optB88-vdW run on GeSi₂C₃ (Cm) finished: D(E) averaged from about 0.4 eV below to about 0.4 eV above E_F = 0.192 states/eV per atom
DFT-PBE run on MoSSe, sheet (remark: doubtful) finished: IP = 5.90 eV